Calculated properties

## reduced-density amorphous InGaZnO4 (ρ = 5.24 g cm⁻³), O atom (bonded to 2 In and 1 Zn; 3.13 Å from the defect) at an O vacancy holding one H (charge -1; as H on metal; the missing O was bonded to 2 In and 1 Zn; nearest metals In at 1.6 Å, In at 1.8 Å, Zn at 2.2 Å, Zn at 2.6 Å and In at 3.4 Å)
HSE06 on r2SCAN geometries results
remark: such values missed their lab check; a learned potential made the glass; metals trap two of the electrons, and in HSE06 such forms are almost never as stable as charge +1
quadrupole coupling C_Q of ¹⁷O: 5.77 MHz